HfSeS (space group P-3m1, #164), -1.5% biaxial strain in the (0001) plane; PBE+D3(BJ); strain perpendicular to the (0001) plane: 0.589 %
HfZrSnS6 (space group P3m1, #156), +2% biaxial strain in the (0001) plane; PBE+D3(BJ); strain perpendicular to the (0001) plane: -1.067 %